Formula; Symmetry; System; Theory; Remark; Result; measured
Eu2Pt6Si; C2/m; -; PBEsol; -; "density 15.63 g/cm³; mean distance to the nearest neighbour 2.552 Å; lattice constant a 9.648 Å; lattice constant b 5.593 Å; lattice constant c 6.109 Å; β of the conventional cell 104.4 °"; -
CFN; No. 59; under 1.5 GPa pressure; PBEsol+D3(BJ); -; mean electron mass 0.69 m_e; -
Zn2Ni5Cu; No. 139; lattice parameters set to CuNi5Al2 values; r2SCAN; -; "density of states within about 0.2 eV of the Fermi level 0.764 states/eV per atom; spin polarisation near the Fermi level -56.16 %; largest spin moment on one atom 0.516 μB"; -
Cd2FeSeTe2; No. 12; -; PBEsol+DMFT; -; "largest lasting moment of a d shell in the paramagnet 2.526 μB; largest instantaneous moment of a d shell 2.669 μB"; -
Ir5CoNi2; I4/mmm; -; LDA; -; net moment 0.3 μB/atom; -
CrV6Ge; No. 200; +2.4% axial strain in the [001] direction; PBEsol; -; volume 13 Å³/atom; -
CePt2Zn3; P6/mmm; -1% biaxial strain in the (0001) plane; PBEsol; -; strain normal to the (0001) plane 0.965 %; -
PtMn2Ti; No. 123; +−+− spin arrangement; r2SCAN; -; net moment 0.0 μB/atom; -
TiSiGe; P2/c; -4.5% biaxial strain in the (010) plane; PET-OMAD-S (machine-learned potential); -; "energy relative to the unstrained cell 56.21 meV/atom; mean in-plane stress, positive in tension -15.19 GPa"; -
alpha-NbO2; I41/a; +0.5% biaxial strain in the (001) plane; PBEsol; without LO-TO splitting; top optical phonon 739 cm-1; -
chalcopyrite GaAgS2; No. 122; (100) plane strained biaxially by +2.4%; HSE06; -; "computed smallest direct gap 2.206 eV; hole mass (harmonic mean over directions) 0.564 m_e; median energy of the optical transitions 6.901 eV"; unstrained GaAgS2 (chalcopyrite, I-42d): band gap = 2.63 eV (direct)
ordered ZrAs0.25P0.75; No. 221; lattice parameters set to Am4AsP3 values; PBEsol; -; "mean distance to the nearest neighbour 2.840 Å; mean distance from the Zr site to its 6 nearest neighbours 2.840 Å"; -